LaBiO2Se (space group No. 11), [001] axis strained uniaxially by -1.5%
functional: PBEsol
remark: without LO-TO splitting
highest optical phonon frequency at Γ: 441 cm⁻¹